- Cu3TeF8 (space group C222): LDA density of states within about 0.4 eV of the Fermi level 0.551 states/eV per atom